According to r2SCAN, cleavage on the (311) plane of MgAl2O4 [Fd-3m] (spinel structure, a cut that shares one atomic plane's atoms between the two sides, with O outermost on both sides) (remark: this cut was chosen for its relaxed work, and a flat one may break fewer bonds) has a traction at a rigid opening displacement of 1.05 Å of 28.7 GPa, a traction at a rigid opening displacement of 1.4 Å of 20.2 GPa, a traction at a rigid opening displacement of 1.9 Å of 11.3 GPa, a traction at a rigid opening displacement of 2.6 Å of 4.77 GPa and a traction at a rigid opening displacement of 3.6 Å of 1.00 GPa.
According to r2SCAN, cleavage fracture on a (111) plane decorated with Ag_Al substitutional defects in aluminium [Fm-3m, No. 225] (3.63 Ag atoms/nm² (1 per 4 primitive surface cells), charge-neutral supercell, cleaved between atomic layers 2.30 Å apart) has a traction at a rigid opening displacement of 0.25 Å of 10.1 GPa, a traction at a rigid opening displacement of 0.45 Å of 12.2 GPa, a traction at a rigid opening displacement of 0.65 Å of 11.5 GPa, a traction at a rigid opening displacement of 0.9 Å of 9.21 GPa, a traction at a rigid opening displacement of 1.4 Å of 5.28 GPa and a traction at a rigid opening displacement of 2.2 Å of 2.24 GPa.
According to r2SCAN, mode I cleavage on (211) in molybdenum [Im-3m, No. 229] (interlayer spacing 1.29 Å at the cleavage plane) has a traction at a rigid opening displacement of 1.05 Å of 34.0 GPa, a traction at a rigid opening displacement of 1.4 Å of 24.9 GPa, a traction at a rigid opening displacement of 1.9 Å of 15.5 GPa, a traction at a rigid opening displacement of 2.6 Å of 8.09 GPa and a traction at a rigid opening displacement of 3.6 Å of 2.91 GPa.
At the r2SCAN level, decohesion at a (0001) layer of interstitial nitrogen atoms in elemental ruthenium [P63/mmc, No. 194] (3.95 N atoms/nm² (1 per 4 primitive surface cells), charge-neutral supercell, cleaved between atomic layers 2.13 Å apart) shows a traction at a rigid opening displacement of 2.2 Å of 4.26 GPa.
According to r2SCAN, mode I cleavage on (103) in moly disilicide [I4/mmm, No. 139] (C11b-type, cleavage between two mixed Mo–Si planes spaced 2.00 Å apart) (remark: r2SCAN probably overstates the clean faces' magnetism) has a traction at a rigid opening displacement of 0.15 Å of 23.8 GPa, a traction at a rigid opening displacement of 0.3 Å of 37.4 GPa, a traction at a rigid opening displacement of 0.45 Å of 43.3 GPa, a traction at a rigid opening displacement of 0.53 Å of 44.0 GPa, a traction at a rigid opening displacement of 0.6 Å of 43.5 GPa and a traction at a rigid opening displacement of 0.8 Å of 37.9 GPa.
At the r2SCAN level, mode I cleavage on (110) in IrAl [Pm-3m, No. 221] (separated between two adjacent mixed Ir–Al layers, originally 2.12 Å apart) shows a traction at a rigid opening displacement of 1.4 Å of 14.8 GPa, a traction at a rigid opening displacement of 1.9 Å of 7.44 GPa, a traction at a rigid opening displacement of 2.6 Å of 2.27 GPa and a traction at a rigid opening displacement of 3.6 Å of 0.55 GPa.
At the r2SCAN level, mode I cleavage on (001) in indium metal [I4/mmm, No. 139] (body-centred tetragonal structure, cut between atomic planes 2.52 Å apart) (remark: in r2SCAN the structure is unstable, or nearly so, even before it's strained) shows a traction at a rigid opening displacement of 0.15 Å of 1.96 GPa, a traction at a rigid opening displacement of 0.3 Å of 3.07 GPa, a traction at a rigid opening displacement of 0.45 Å of 3.52 GPa, a traction at a rigid opening displacement of 0.6 Å of 3.69 GPa, a traction at a rigid opening displacement of 0.65 Å of 3.66 GPa and a traction at a rigid opening displacement of 0.8 Å of 3.64 GPa.
At the r2SCAN level, cleavage fracture on a (111) plane decorated with Cd_Cu substitutional defects in copper [Fm-3m, No. 225] (4.52 Cd atoms/nm² (1 per 4 primitive surface cells), charge-neutral supercell, cleaved between atomic layers 2.06 Å apart) shows a traction at a rigid opening displacement of 0.25 Å of 15.9 GPa, a traction at a rigid opening displacement of 0.45 Å of 18.9 GPa, a traction at a rigid opening displacement of 0.65 Å of 18.0 GPa, a traction at a rigid opening displacement of 0.9 Å of 15.2 GPa, a traction at a rigid opening displacement of 1.4 Å of 9.07 GPa and a traction at a rigid opening displacement of 2.2 Å of 3.32 GPa.
At the r2SCAN level, cleavage fracture on a (111) plane decorated with Cu_Ag substitutional defects in metallic silver [Fm-3m, No. 225] (3.42 Cu atoms/nm² (1 per 4 primitive surface cells), charge-neutral supercell, cleaved between atomic layers 2.37 Å apart) shows a traction at a rigid opening displacement of 2.2 Å of 2.82 GPa.
At the r2SCAN level, mode I cleavage on (010) in nickel monosilicide [Pnma, No. 62] (MnP structure, setting with c > a > b, interlayer spacing 1.67 Å at the cut, mixed Ni–Si termination on both surfaces) shows a traction at a rigid opening displacement of 1.4 Å of 15.9 GPa, a traction at a rigid opening displacement of 1.9 Å of 7.17 GPa, a traction at a rigid opening displacement of 2.6 Å of 2.83 GPa and a traction at a rigid opening displacement of 3.6 Å of 0.62 GPa.
At the r2SCAN level, mode I cleavage on (100) in common salt [Fm-3m, No. 225] (separated between two adjacent mixed Na–Cl layers, originally 2.80 Å apart) shows a traction at a rigid opening displacement of 0.15 Å of 2.12 GPa, a traction at a rigid opening displacement of 0.3 Å of 3.08 GPa, a traction at a rigid opening displacement of 0.45 Å of 3.51 GPa, a traction at a rigid opening displacement of 0.6 Å of 3.10 GPa, a traction at a rigid opening displacement of 0.8 Å of 2.19 GPa and a traction at a rigid opening displacement of 1.05 Å of 2.19 GPa.